h-BN-like BeO with 16.7% Zn substitution on the cation sublattice, layers constrained to be planar, no applied stress, one SQS realization with cell contents Be₄₀Zn₈O₄₈ / r²SCAN+rVV10 / effective coordination number of Be 3.0 / average bond distance of Be to its bonded neighbors 1.567 Å / effective coordination number of Zn 3.2 / average bond distance of Zn to its bonded neighbors 1.865 Å / effective coordination number of O 2.7 / average bond distance of O to its bonded neighbors 1.576 Å